gaseous Ir(O2CH)3, name: tris(formato)iridium by ωB97M-V//ωB97X-D3(BJ) → ground-state spin multiplicity 1